Computed values

crystal, case, method, d_min(Ru-Mo) [angstrom], QTAIM (Bader) atomic charge of the Ru solute [e], normal expansion relative to the clean grain boundary [angstrom]
Ru at the Σ13(431)[-111] symmetric tilt GB in bcc Mo, "solute in place of Mo, solute density per area 0.99 nm⁻²", DFT-r2SCAN, 2.47, -1.00, -0.02